DFT results

crystal; symmetry; functional; remark; result
NbMoAs2; Pc; PBEsol+DMFT; -; "highest long-lived on-site d-electron moment in the paramagnetic (PM) phase 0.135 μ_B; largest instantaneous d-shell magnetic moment 1.772 μ_B; quasiparticle mass enhancement 1/Z 1.117"
La2Mn2O3Se2; I4/mmm, no. 139; PBEsol+DMFT; not the ground state; "highest long-lived on-site d-electron moment in the paramagnetic (PM) phase 4.731 μ_B; largest instantaneous d-shell magnetic moment 4.759 μ_B"